First-principles data

3C-silicon carbide (F-43m), point defect B_C, lowest-energy structure taken separately for each charge by hybrid DFT (HSE06) (remark: the spin is unsure; it may have changed its form; not checked against measurements) -> defect level E(+1/0) − E_v in the most stable orientation, uniaxially stressed along [110] to -1% strain 0.072 eV